Simulation summary

compound, experimental value, theory, lowest direct exciton binding energy [eV], lowest dipole-allowed exciton energy [eV], n(589 nm) with excitonic effects
anatase-type ZrO2, ZrO2 (phase not stated): refractive index 2.2 (mean index), HSE06+BSE, 0.510, 5.300, 2.148